Computed values

ZrNb2B4 (Immm); DFT (r2SCAN); interband imaginary permittivity ε″ at 3 eV 17; interband imaginary permittivity ε″ at 5 eV 11
hafnium gallium carbide (Hf4GaC2) (Cmcm); DFT (r2SCAN); interband imaginary permittivity ε″ at 0.5 eV 24; interband imaginary permittivity ε″ at 0.75 eV 29; interband imaginary permittivity ε″ at 1 eV 23; interband imaginary permittivity ε″ at 1.25 eV 17; interband imaginary permittivity ε″ at 1.5 eV 15; interband imaginary permittivity ε″ at 2 eV 14
intermetallic Sr2NiPtIn4 (Amm2); DFT (r2SCAN); interband imaginary permittivity ε″ at 0.5 eV 58; interband imaginary permittivity ε″ at 0.75 eV 37; interband imaginary permittivity ε″ at 1 eV 27; interband imaginary permittivity ε″ at 1.25 eV 26; interband imaginary permittivity ε″ at 1.5 eV 18; interband imaginary permittivity ε″ at 2 eV 15
intermetallic Y3Mg3CuGa2 (P-62m); DFT (r2SCAN); interband imaginary permittivity ε″ at 0.5 eV 57; interband imaginary permittivity ε″ at 0.75 eV 38; interband imaginary permittivity ε″ at 1 eV 31; interband imaginary permittivity ε″ at 1.25 eV 29; interband imaginary permittivity ε″ at 1.5 eV 27; interband imaginary permittivity ε″ at 2 eV 22